compound; symmetry; method; result
RbFeSeBr2; Pbcm; r2SCAN+rVV10; "maximum magnetic moment on an individual atom 3.51 μB; volume magnetization μ0M 0.00 T; energy gain of the FM state over the most stable alternative spin configuration -345 meV per magnetic atom"
TlBSe3; Cc; PBE; formation enthalpy -0.2 eV per atom